crystal; symmetry; system; method; remark; result
W3S4Se2; Cm; ultrathin sheet, 1 layer thick; optB88-vdW; doubtful; directionally averaged hole effective mass (harmonic mean) 2.606 m_e
diamond cubic Si; -; (110) facet, film thickness: 13.6 Å, termination: H; PBE; -; electron affinity (EA) 3.74 eV
chalcopyrite AgGaS2; I-42d; (110) facet, 8.0-Å-thick slab; LDA; doubtful: it includes the strain energy of another functional's geometry; surface energy per unit area 0.55 J m⁻²
Ga4PbSi; R3m; lead-site magnesium (MgPb), 1 out of 4; PBEsol; -; DOS within ~0.4 eV of E_F 0.408 states/eV per atom
Pd; Fm-3m; -; AM05; doubtful: the average over energy may be far from the value at the Fermi level itself, and can even change the other way; DOS within ~0.4 eV of E_F 1.584 states/eV per atom
ordered InP0.25Sb0.25As0.5; Pmm2; -; PBEsol; -; bulk elastic modulus 54 GPa
KSn2Cl5; Fmmm; neutral chlorine vacancy defect (VCl) (1-fold site), supercell of 32 atoms; PBEsol0; -; "calculated maximum gap around the Fermi energy 1.967 eV; calculated energy gap between occupied and unoccupied states 1.871 eV; total spin magnetic moment of the cell 1 μ_B; maximum spin magnetic moment on a single atom 0.376 μ_B"
TiW3; C2/m; (100) facet, 4.5-Å-thick slab; PBEsol; -; DOS within ~0.2 eV of E_F 1.420 states/eV per atom
Ag2CuIn; I-4m2; -; PBEsol; -; "a-axis lattice constant 4.048 Å; lattice constant c 8.008 Å; ρ 9.975 g/cc; ⟨d_NN⟩ 2.847 Å; minimum nearest-neighbour distance 2.847 Å"
Ge3C; P-4m2; neutral C-on-Ge antisite (next to 4 Ge), 32-atom cell; GFN1-xTB (tight binding); -; DOS within ~0.4 eV of E_F 0.069 states/eV per atom
PdSeS; P21/c; neutral palladium-on-selenium antisite defect (PdSe), 24-atom supercell, referenced to the pure elements; optB88-vdW; doubtful: it includes the strain energy of another functional's geometry; formation energy E_f 1.21 eV
NaLuO2; I41/amd; (001) facet, 10.1-Å-thick slab; vdW-DF-C09; -; electron affinity (EA) 1.10 eV
GaAlO3; R3c; -; PBEsol; -; mean atomic volume 9.1 Å³/atom
Co4HfZrSiGe3; Amm2; -; PBEsol; -; "ρ 8.967 g/cc; ⟨d_NN⟩ 2.372 Å; a-axis lattice constant 5.317 Å; unit-cell parameter b 5.312 Å; lattice constant c 9.853 Å; mean nearest-neighbour (NN) distance of silicon for a coordination number of 5 2.245 Å"
ordered Sn0.25Si0.75; P1; -; PBEsol; -; mean nearest-neighbour (NN) distance of tin for a coordination number of 4 2.622 Å
Li3AgPd2H4; Amm2; -; PBE; doubtful: it relaxed to a cell whose proportions differ from the given one's by over 8%; "DOS within ~0.4 eV of E_F 0.105 states/eV per atom; Voigt–Reuss–Hill shear modulus 25.22 GPa; E_VRH 65.60 GPa; max. Γ phonon freq. (computed cell) 1726 cm^-1; alloy formation enthalpy from the I4/mmm parent compounds Li2PdH2 and Ag2PdH2 -9.493 meV atom⁻¹; VRH Poisson's ratio 0.300"